Computed values

BiAsBr5Cl (P-1); PBE+D3; density ρ: 4.61 g/cm3
Rb2Se2 (P-62m); r²SCAN+rVV10; density ρ: 3.58 g/cm3; energy above the convex hull of competing phases: 14 meV atom⁻¹; cohesive energy of the solid: 2.87 eV/atom
BaSrO2 (P63/mmc); r2SCAN meta-GGA; density ρ: 5.68 g/cm3; energy above the convex hull of competing phases: 16 meV atom⁻¹; cohesive energy of the solid: 5.22 eV/atom
Mo7Ta4B8 (Immm), spin polarization neglected; DFT (PBE); density ρ: 11.11 g/cm3; cohesive energy of the solid: 7.23 eV/atom; density of states at the Fermi level: 0.36 per eV per atom
LuHfNbO6 (Pc); DFT (PBE); density ρ: 8.33 g/cm3; energy above the convex hull of competing phases: 36 meV atom⁻¹; cohesive energy of the solid: 7.23 eV/atom
CoRbBr3 (P6_3/mmc); r²SCAN+rVV10; density ρ: 4.46 g/cm3; energy above the convex hull of competing phases: -3 meV atom⁻¹; cohesive energy of the solid: 3.25 eV/atom
Zn2CuTlTe4 (I-42m); r²SCAN+rVV10; density ρ: 6.41 g/cm3; energy above the convex hull of competing phases: 34 meV atom⁻¹; cohesive energy of the solid: 2.81 eV/atom
Nb2Zr3Ca4F30 (C2/m); PBE0; density ρ: 2.55 g/cm3; energy above the convex hull of competing phases: 15 meV atom⁻¹
RhKRb2F6 (Fm-3m); r2SCAN meta-GGA; density ρ: 4.02 g/cm3; energy above the convex hull of competing phases: -17 meV atom⁻¹; cohesive energy of the solid: 3.94 eV/atom; vs measured: density 4.01 g/cm³ (elpasolite, powder)
Ni3Ba3O8 (P-3m1); r²SCAN+U; density ρ: 5.80 g/cm3; energy above the convex hull of competing phases: 173 meV atom⁻¹; density of states at the Fermi level: 0.50 per eV per atom
(CO2)(Br2) (P21/c); r²SCAN+rVV10; density ρ: 3.04 g/cm3; cohesive energy of the solid: 4.05 eV/atom
Pt2B (Imm2), spin polarization neglected; r2SCAN meta-GGA; density ρ: 16.68 g/cm3; cohesive energy of the solid: 6.10 eV/atom; density of states at the Fermi level: 0.351 per eV per atom
Li4Ni3Mn3O10 (P-1); r²SCAN+rVV10; density ρ: 5.02 g/cm3; energy above the convex hull of competing phases: 28 meV atom⁻¹; cohesive energy of the solid: 4.93 eV/atom
AuCsO2 (Cmcm); r2SCAN meta-GGA; density ρ: 6.09 g/cm3; cohesive energy of the solid: 3.34 eV/atom
ZnLiSb (F-43m); r²SCAN+rVV10; density ρ: 5.12 g/cm3; energy above the convex hull of competing phases: 15 meV atom⁻¹; cohesive energy of the solid: 2.46 eV/atom; vs measured: ZnLiSb (GaGeLi type, P63mc): density 5.222 g/cm³
BeLiN (P6_3mc); r²SCAN+rVV10; density ρ: 2.03 g/cm3; cohesive energy of the solid: 4.41 eV/atom
UFeO4 (Pna2_1); r²SCAN+U; density ρ: 7.77 g/cm3; energy above the convex hull of competing phases: 116 meV atom⁻¹
PdHf2 (I4/mmm); DFT (PBE); density ρ: 13.08 g/cm3; energy above the convex hull of competing phases: -66 meV atom⁻¹; cohesive energy of the solid: 6.02 eV/atom; density of states at the Fermi level: 0.63 per eV per atom
VLi2O2F (P-3m1); r²SCAN+U; density ρ: 3.70 g/cm3; energy above the convex hull of competing phases: 4 meV atom⁻¹
Sn2Zn2Sr (P4/nmm); r2SCAN meta-GGA; density ρ: 6.21 g/cm3; energy above the convex hull of competing phases: -1 meV atom⁻¹; cohesive energy of the solid: 2.65 eV/atom; density of states at the Fermi level: 0.21 per eV per atom
Y2LiSi2 (P4/mbm); DFT (PBE); density ρ: 3.73 g/cm3; energy above the convex hull of competing phases: 48 meV atom⁻¹; cohesive energy of the solid: 4.49 eV/atom; density of states at the Fermi level: 0.63 per eV per atom
V2AgKO6 (C2/c); r2SCAN meta-GGA; density ρ: 3.81 g/cm3; energy above the convex hull of competing phases: -9 meV atom⁻¹; cohesive energy of the solid: 5.22 eV/atom
SnGa4Te4Se (R3m); r²SCAN+rVV10; density ρ: 5.38 g/cm3; energy above the convex hull of competing phases: 46 meV atom⁻¹; cohesive energy of the solid: 3.23 eV/atom
Bi3Sn5Li4 (R3m); r2SCAN meta-GGA; density ρ: 6.31 g/cm3; cohesive energy of the solid: 2.68 eV/atom; density of states at the Fermi level: 0.14 per eV per atom